First-principles data

[HSE12s] Zr2VAl3 (R-3m), +1.2% uniaxial strain along [0001]: magnetic moment per atom = 0.31 μ_B/atom
[PET-OMAD-S (machine-learned potential)] Mg2Hg2Se3Te (R3m): wavenumber of the lowest-lying optical phonon at the Brillouin zone centre (negative if imaginary) = 17.65 1/cm